Calculated properties

Compound & Space group & Method & Remark & Enthalpy of mixing ΔH$_{mix}$ from the Pm end members Ga$_2$Al$_3$B$_3$N$_8$ and In$_2$Al$_3$B$_3$N$_8$ [meV/atom] \\
\hline
Al$_{3}$GaInB$_{3}$N$_{8}$ & Pm & PET-OMAD-S (machine-learned potential) & doubtful: the cell and its end members may not have kept one structure & 13.56 \\